Simulation summary

When the (110) surface of VPtNi (space group Imm2) (6.5 Å film) is calculated with DFT-PBE, the density of states within about 0.2 eV of the Fermi level is 0.899 states/eV per atom.
We ran DFT (LDA) on the (100) surface of CaMn2Ge2 (space group I4/mmm) (7.9 Å film) and found that its density of states within about 0.2 eV of the Fermi level is 0.685 states/eV per atom, its spin polarisation near the Fermi level is -22.72 % and its largest spin moment on one atom is 3.302 μB.
We ran rSCAN on bcc Ta and found that its density of states within about 0.2 eV of the Fermi level is 1.235 states/eV per atom and its mean Fermi velocity is 6.315 10⁵ m/s.
When the (100) face of RhThSi3 (space group I4mm, tetragonal) (d_slab = 4.2 Å) is calculated with r2SCAN+SOC (remark: doubtful), the density of states within about 0.2 eV of the Fermi level is 0.472 states/eV per atom.
We ran DFT (LDA) on a two-dimensional crystal of MoPI (space group P63mc, hexagonal) (3 ML) and found that its density of states within about 0.2 eV of the Fermi level is 0.391 states/eV per atom.
We ran revPBE on Cd3Ca (space group Pm-3m, cubic) and found that its density of states within about 0.2 eV of the Fermi level is 0.574 states/eV per atom.
When the (001) surface of FeB4 (space group Pnnm) (4.5 Å film) is calculated with DFT (LDA) (remark: doubtful), the density of states within about 0.2 eV of the Fermi level is 0.440 states/eV per atom.
We ran DFT-r2SCAN on In4CuAg (space group I422, tetragonal) and found that its density of states within about 0.2 eV of the Fermi level is 0.395 states/eV per atom.
When the (110) face of Ti2HfN3 (space group I4/mmm, tetragonal) (d_slab = 6.5 Å) is calculated with DFT-PBEsol, the density of states within about 0.2 eV of the Fermi level is 0.365 states/eV per atom.
We ran DFT-PBEsol on a film, in (100) orientation, of CoRh (film thickness ca. 8 Å, {0001} surface in the underlying hexagonal setting, Ru substitution at the outermost Co positions) and found that its density of states within about 0.2 eV of the Fermi level is 1.527 states/eV per atom, its spin polarisation near the Fermi level is 7.81 % and its largest spin moment on one atom is 1.421 μB.
When the (100) surface of HfNbO4 (space group Pmmn) (5.4 Å film) is calculated with r2SCAN+SOC, the density of states within about 0.2 eV of the Fermi level is 0.277 states/eV per atom.
We ran DFT-r2SCAN on Pd2Ag3LiH4 (space group Amm2, orthorhombic) and found that its density of states within about 0.2 eV of the Fermi level is 0.113 states/eV per atom.
We ran DFT-PBE on the (10-10) face of AgAu (space group R-3m, rhombohedral) (d_slab = 5.9 Å) and found that its density of states within about 0.2 eV of the Fermi level is 0.382 states/eV per atom.
We ran DFT-PBE on Zintl phase TlNa and found that its density of states within about 0.2 eV of the Fermi level is 0.417 states/eV per atom and its mean Fermi velocity is 6.653 10⁵ m/s.
We ran DFT-r2SCAN on a film, in (110) orientation, of NbO (approximately 8 Å thick, with Ru on the outermost Nb sites) and found that its density of states within about 0.2 eV of the Fermi level is 0.628 states/eV per atom.
When hcp Ir is calculated with WC, the density of states within about 0.2 eV of the Fermi level is 1.181 states/eV per atom.
We ran DFT (LDA) on the (100) surface of TaNiAl2 (space group I-4m2) (3.8 Å film) (remark: doubtful) and found that its density of states within about 0.2 eV of the Fermi level is 0.539 states/eV per atom.
When the (001) face of Mn2PdAgAs2 (space group P-4m2, tetragonal) (d_slab = 19.5 Å) is calculated with DFT-PBE (remark: not the ground state), the density of states within about 0.2 eV of the Fermi level is 0.423 states/eV per atom, the spin polarisation near the Fermi level is -3.38 % and the largest spin moment on one atom is 4.447 μB.
We ran rev-vdW-DF2 on the (001) face of FeB-type TiSi (d_slab = 10.0 Å) and found that its density of states within about 0.2 eV of the Fermi level is 0.860 states/eV per atom.
When trigonal Ti2C (space group R-3m, rhombohedral) is calculated with PBE+rVV10L, the density of states within about 0.2 eV of the Fermi level is 0.616 states/eV per atom and the mean Fermi velocity is 2.936 10⁵ m/s.
We ran DFT-PBE on the (11-20) surface of delafossite PdCoO2 (space group R-3m) (4.2 Å film) and found that its density of states within about 0.2 eV of the Fermi level is 0.881 states/eV per atom.
We ran PW91 on RhSi (space group P21/c, monoclinic) and found that its density of states within about 0.2 eV of the Fermi level is 0.095 states/eV per atom.
We ran DFT-PBEsol on the (010) face of Ni2GeSi (space group P21/m, monoclinic) (d_slab = 5.1 Å) and found that its density of states within about 0.2 eV of the Fermi level is 0.498 states/eV per atom.
When the (001) face of ReMnGe2 (space group P21, monoclinic) (d_slab = 14.4 Å) is calculated with DFT-PBEsol, the density of states within about 0.2 eV of the Fermi level is 0.667 states/eV per atom, the spin polarisation near the Fermi level is -17.08 % and the largest spin moment on one atom is 2.527 μB.